First-principles data

Calculations on inverse Heusler Fe₂CoGe with r2SCAN yield a number of 3d electrons per iron atom in filled states of 6.8, an EF-referenced center of mass of the occupied Fe 3d partial DOS of -2.56 eV, a number of 3d electrons per cobalt atom in filled states of 7.9, an EF-referenced center of mass of the occupied Co 3d partial DOS of -2.25 eV, a number of 4s electrons per germanium atom in filled states of 1.4 and an EF-referenced center of mass of the occupied Ge 4s partial DOS of -10.21 eV.